- cubic trinickel silicide in Pm3̄m, S trapped at a vacancy of Si, S coordination: 12 Ni, incl. E_f(V_Si) vs. elemental Si, S source: S₂ gas: r²SCAN+rVV10 on rescaled r²SCAN geometries (remark: not checked against measurements) E_sol (no ZPE) 1.70 eV, ΔE_sol (with r2SCAN ZPE correction) 1.70 eV